Task: estimate the r2SCAN + dilute-defect thermodynamics result for titanium trialuminide (Al3Ti) [No. 139] (D0_22 structure, 0.2 at.% excess Ti) (remark: this method missed its lab check on diffusion in compounds; uses lower magnetic states in which it wasn't relaxed).
Answer: apparent c-axis diffusion activation energy at 300 °C, Ti antisite–vacancy complex mechanism, formation plus migration 3.66 eV